First-principles data

| Formula | Space group | Functional | Remark | Result |
|---|---|---|---|---|
| Na2CeMgTe4 | #10 | r2SCAN+rVV10 | - | hole mass 8° off the bc-plane normal 0.95 m0; hole effective mass at 8° from the c axis 2.4 m0; hole effective mass along the b axis 2.6 m0 |
| LiAgIn2Se4 | I-4 | r2SCAN+rVV10 shifted to the HSE06 gap | - | n(0) 2.50; ion-clamped dielectric constant 6.24; n at 589 nm 2.81; long-wavelength Δn 0.012; double refraction for 589 nm light 0.025; photon energy hν at the 1 per micron onset of direct absorption 1.85 eV |
| Ca2InN | #63 | r2SCAN meta-GGA | - | absorptive part ε_2 of the interband dielectric function averaged from 800 to 2500 nm 19 |
| Pd2ZrAl | #166 | r2SCAN meta-GGA | - | unscreened Drude plasma energy 5.18 eV; lowest bulk plasmon energy 13.49 eV; total solar absorptance of an opaque surface 46 %; daylight transmittance of a 10 nm film 38 %; bandwidth of hyperbolic dispersion 0.00 eV; absorptive part ε_2 of the interband dielectric function averaged from 800 to 2500 nm 26 |
| BaIrZn2Al | #123 | r2SCAN meta-GGA | - | calculated E_g (with SOC) 0.00 eV |
| Pt2AuZn3 | #123 | r2SCAN meta-GGA | metallic, and in good metals electrons carry most of the heat | Wiedemann–Franz estimate of the electron thermal conductivity in PBEsol at 300 K 110 W/(m·K); ratio of bulk modulus to shear modulus 3.49; longitudinal elastic wave velocity (v_l) 3.97 km/s; transverse speed of sound 1.81 km/s; average sound velocity 2.04 km/s; Θ_D 248 K; glass limit of κ_lat 0.70 W/(m·K) |
| K3Sm2ErS6 | #12 | HSE06 hybrid DFT | 4f levels left out | calculated E_g^dir 3.56 eV |
| YVS3 | #62 | r2SCAN shifted to the HSE06 gap | - | calculated absorption onset relative to the band gap 0.00 eV; photon energy hν at the 10 per micron onset of direct absorption 1.26 eV; α_dir(589 nm) 5.3 per μm; photovoltaic efficiency limit of a 0.5 μm film from direct optical transitions 33.0 % |
| CaLa2Te4 | #63 | r2SCAN+rVV10 | - | tellurium 5p band centre (filled states only, valence band top at zero) -1.63 eV |
| TbAu3Al7 | #167 | r2SCAN meta-GGA | - | absorptive part ε_2 of the interband dielectric function averaged from 800 to 2500 nm 25 |
| Co4PdGa5 | P4/mmm | r2SCAN meta-GGA | - | V_zz(Pd) 1.67 ×10²¹ V/m²; quadrupole asymmetry parameter for palladium 0.00; unsigned quadrupole coupling constant (QCC) of Pd 26.7 MHz; highest pure quadrupole resonance frequency of palladium 8.01 MHz |
| KDyMgBr6 | #163 | r2SCAN+rVV10 | - | in-plane (ab) hole effective mass 8.2 m0; c-axis hole effective mass 2.3 m0 |
| La3Au3Sb4 | #220 | r2SCAN+rVV10 | - | conduction-band density-of-states effective mass 0.52 m0; effective density of states in the conduction band at 300 K 9.5e+18 per cm³; energy difference between the first and second conduction bands 0.00 eV; m_h 1.4 m0; hole DOS mass m_dh 6.3 m0; effective density of states in the valence band at 300 K 3.9e+20 per cm³ |
| Sr3Ca12Y | P4/mmm | r2SCAN meta-GGA | - | volume per atom 44.7 Å³ per atom |
| CaPdPtSi2 | #119 | r2SCAN meta-GGA | - | calculated E_g (with SOC) 0.00 eV |
| Ta3NbS8 | R-3m | r2SCAN+rVV10 | - | unsigned quadrupole coupling constant (QCC) of Nb 50.4 MHz; highest pure quadrupole resonance frequency of niobium 8.41 MHz |